TiN (space group Fm-3m), Co migration by the vacancy mechanism, on N's site, paired with a vacancy of N; PBEsol on r2SCAN geometries (remark: the same calculation in r2SCAN missed its lab check); activation energy of diffusion at a fixed vacancy concentration 2.51 eV
wurtzite AlN (space group P6$_3$mc), point defect Mo$_{Al}$, charge +1, 2 unpaired electrons; PBEsol; on-site force constant of Mo (softest direction) 14.4 eV/Å²; on-site force constant of Mo (intermediate direction) 30.1 eV/Å²; on-site force constant of Mo (stiffest direction) 30.1 eV/Å²
bare W(110) versus amorphous SiO2 with 4.1 OH per nm², initial uptake of tetraisopropoxohafnium after the inhibitor acetic acid (100 Pa; a full layer wherever it stays), precursor at 10 Pa; transition-state theory on r2SCAN+rVV10 (no better than guessing on published processes) (remark: this method missed its lab check on sticking probabilities; first steps on ideal surfaces, not a film's selectivity; one patch of a glass that a learned potential made; the slab has a lower form; this approach missed its lab check on selectivity; uptake on SiO2 is rough; uptake on W(110) is rough); log10 of the uptake rate on W(110) over that on SiO2 (150 °C) -48.0; log10 of the uptake rate on W(110) over that on SiO2 (250 °C) -39.2
amorphous phase of In-Ga-Zn-O with 2:3:1 cation stoichiometry, Ga atom (neighbours O at 1.83, 1.85 and 1.93 Å; nearest metal Ga at 2.89 Å; 1.81 Å from the defect) with the most spin in its sphere at an O vacancy holding one H (charge 0; as H on metal; the missing O was bonded to 1 In and 2 Ga; nearest metals Ga at 1.8 Å, Ga at 1.9 Å, In at 2.2 Å, Ga at 3.5 Å and Ga at 3.8 Å); r²SCAN (remark: a learned potential made the glass; this form is never the stable one in HSE06); net s spin on the atom (in its PAW sphere) 0.077 electrons; net p spin on the atom (in its PAW sphere) 0.089 electrons; net d spin on the atom (in its PAW sphere) 0.009 electrons
amorphous phase of In-Ga-Zn-O with 1:1:2 cation stoichiometry, Ga atom (bonded to 4 O at 1.82 to 1.90 Å), defect-free, quenched sample 2; HSE06 on r2SCAN geometries (remark: such values missed their lab check; a learned potential made the glass); quadrupole coupling C_Q of ⁷¹Ga 23.6 MHz
SiIOH(ads) → SiOH(ads) + I(ads) on Si-terminated tetragonal WSi$_2$(112); harmonic transition-state theory on RPBE//rev-vdW-DF2; log10 of the forward rate constant in s⁻¹ (200 °C) 11.2; log10 of the forward rate constant in s⁻¹ (300 °C) 11.5; log10 of the forward rate constant in s⁻¹ (400 °C) 11.6
B2 PdAl (space group Pm-3m), r2SCAN structure; r2SCAN + Boltzmann transport with a constant mean free path (remark: this method missed its lab check); apparent carrier density from the size of the mean Hall coefficient at 295 K 9.46 ×10²² cm⁻³; Hall mobility at 295 K per nm of mean free path 0.813 cm²/(V s)
InGaZnO$_4$ in the amorphous state, O atom (bonded to 1 In, 1 Ga and 2 Zn; 3.28 Å from the defect) at an O vacancy holding two H (charge +2; as one H on metal and a hydroxyl; the missing O was bonded to 2 In and 1 Ga; nearest metals Ga at 1.8 Å, In at 2.1 Å, In at 3.0 Å, Ga at 3.7 Å and Ga at 3.7 Å); LAK on r2SCAN geometries (remark: such values missed their lab check; a learned potential made the glass); quadrupole coupling C_Q of ¹⁷O 3.42 MHz
isolated neutral Si–Zn atom pair, lowest electronic state found, classical scattering by the repulsive part of the potential, by centre-of-mass energy; scalar-relativistic MP2 (remark: not checked against measurements); momentum-transfer cross section (at 100 eV) 2.99 Å²; momentum-transfer cross section (at 300 eV) 1.78 Å²; momentum-transfer cross section (at 1000 eV) 0.900 Å²; momentum-transfer cross section (at 3000 eV) 0.417 Å²
Bi_1 on Cu(111); RPBE (remark: the same calculation in r2SCAN+rVV10 missed its lab check on metal adatoms); adsorption energy from the free atom (negative if bound) -2.368 eV
a-Si$_3$N$_4$ slab terminated by NH$_2$ (4.3 nm⁻²) and NH (4.3 nm⁻²), reaction [C5H7O2]* + Mo(CO)6 → [C5H7O2]Mo(CO)5* + CO at a full inhibitor layer of acetylacetone (enol) (bound by Hacac + NH2* → C5H7O2* + NH3; 3.4 per nm²), 1.16 nm² cell, gas at 10 Pa; transition-state theory on HSE06-D3(BJ)//r2SCAN+rVV10 (remark: not checked against measurements; its edge-sharing tetrahedra may be unusually reactive; one patch of a glass that a learned potential made; the slab has a lower form; with estimated vibrations); Arrhenius activation energy of the reaction from the adsorbed state (250 °C) 1.16 eV; log10 of the rate constant of the reaction from the adsorbed state in s⁻¹ (250 °C) 1.9; log10 of the reverse rate constant in s⁻¹ (250 °C) 9.3; log10 of the reaction probability per collision (250 °C) -10.7
gas-phase reaction In(hmds)3 → In(hmds)2 + hmds, hmds: bis(trimethylsilyl)amido; ωB97M-V//PBE0-D3(BJ) (remark: not checked against measurements); bond dissociation enthalpy at 298 K 357.4 kJ/mol; Gibbs energy of reaction at 298 K and 1 bar 276 kJ/mol; Gibbs energy of reaction at 500 K and 1 bar 220 kJ/mol; Gibbs energy of reaction at 700 K and 1 bar 165 kJ/mol
amorphous SiO$_2$ film surface with an areal OH density of 4.1/nm², reaction [C11H19O2]* + Hf(NMe2)4 → NMe2* + [C11H19O2]Hf(NMe2)3* (Hf(NMe2)4 = tetrakis(dimethylamido)hafnium) at a full inhibitor layer of 2,2,6,6-tetramethyl-3,5-heptanedione (enol) (bound by Hthd + OH* → C11H19O2* + H2O; 1.4 per nm²), less one molecule per cell,, 1.45 nm² cell; ωB97M-V//r2SCAN+rVV10 (remark: not checked against measurements; from a constrained structure, not a true saddle; one patch of a glass that a learned potential made; the slab has a lower form); transition-state energy (relative to the separated reactants) 0.60 eV; activation barrier (from the adsorbed state) 1.90 eV
3C-SiC (space group F$\bar{4}$3m); rev-vdW-DF2 (remark: not checked against measurements); harmonic free energy of formation at 200 °C -0.248 eV/atom; harmonic free energy of formation at 300 °C -0.244 eV/atom; harmonic free energy of formation at 400 °C -0.240 eV/atom
tetragonal (P42/nmc) ZrO2 with Te on 6.25% of the cation sites, stress-free, one quasi-random Zr30Te2O64 cell; LDA (remark: not checked against measurements); shortest edge of the pseudocubic cell 5.048 Å; middle edge of the pseudocubic cell 5.050 Å; longest edge of the pseudocubic cell 5.125 Å
unsupported 5-cation-layer ZrO$_2$ ($\bar{1}$11) slab cleaved from the monoclinic P21/c phase, with 4 × (O replaced by 2 F) on each face per 44 Å² cell; r2SCAN+rVV10 (remark: not checked against measurements); effective coordination number in cation layer 1 (counted from the surface, mean of both faces) 6.5; effective coordination number in cation layer 2 (counted from the surface, mean of both faces) 6.7; effective coordination number in cation layer 3 (counted from the surface, mean of both faces) 6.7
surface-bound MoO$_2$I on silicon-terminated Mo$_5$Si$_3$(110); rev-vdW-DF2; shortest bond from adsorbate Mo to surface Si 2.40 Å; shortest bond from adsorbate Mo to surface Mo 2.72 Å; shortest bond from adsorbate I to surface Mo 2.82 Å; shortest bond from adsorbate O to surface Mo 2.02 Å; shortest bond from adsorbate O to surface Si 1.67 Å; Mo-I bond length within the adsorbate 2.96 Å
Al_6 on clean Ta-terminated θ-TaN(0001), lowest form found, unreacted with the surface; PBEsol (remark: the same calculation in r2SCAN+rVV10 missed its lab check); binding energy per atom against isolated adatoms (positive if bound) 0.64 eV; energy per atom relative to the bulk metal -0.91 eV; binding energy per atom against free atoms (positive if bound) 4.72 eV; energy to split into adsorbed clusters of 3 and 3 atoms 1.40 eV
outward migration of oxygen at Pt(111), 2.1 O atoms/nm², from its most stable site up to 2.15 Å deep to that on the surface; rev-vdW-DF2; overall barrier (without zero-point energy) 0.75 eV; zero-point correction to the barrier -0.03 eV; rate prefactor (300 °C) 8.9e+12 s⁻¹
single Pd atom on free-standing monolayer 1H-MoSe$_2$ with one Se of the top layer substituted by O; RPBE on r2SCAN+rVV10 geometries (remark: not checked against measurements); barrier to pass through the sheet from where it lands (from above) 3.17 eV; barrier to pass through the sheet from where it lands (from below) 3.43 eV
Si$_2$H$_6$* dissociation to SiH$_3$SiH$_2$* + H* on Cl/Rh(111) with 6.0 Cl atoms/nm², 1.01 nm² cell; harmonic transition-state theory on rev-vdW-DF2 (remark: this method missed its lab check on clean surfaces' barriers; it may split as it lands; the saddle has no imaginary mode on a rigid slab; the saddle is mainly another motion than the bond's breaking); log10 of the forward rate constant in s⁻¹ (200 °C) 11.4; log10 of the forward rate constant in s⁻¹ (300 °C) 11.5; log10 of the forward rate constant in s⁻¹ (400 °C) 11.5
the reaction Si(CH3)2(N(C(CH3)(NCH3))(CH3))* → Me-amd* + Si(CH3)2* on Ru(0001), Me-amd: N,N'-dimethylacetamidinate; optB88-vdW//rev-vdW-DF2 (remark: not checked against measurements); reaction energy (each species adsorbed separately) -0.11 eV
Si-doped Σ3 (111)[1$\bar{1}$0] symmetric tilt grain boundary in bcc Mo, one solute atom per 0.69 nm²; PBEsol (remark: only its sign in r2SCAN was checked against measurements); Rice-Wang change in the work of separation per solute atom (negative if embrittling) (solute left where the cleavage finds it) 0.21 eV
P21/c HfO$_2$ co-doped with 12.5% Nb on the cation sublattice and 6.25% N on the anion sublattice, stress-free, one quasi-random Hf28Nb4O60N4 cell; r2SCAN+rVV10; effective coordination number of Nb 6.5; mean bond length of Nb 2.069 Å; effective coordination number of Hf 6.7; mean bond length of Hf 2.126 Å; effective coordination number of O 3.4; mean bond length of O 2.120 Å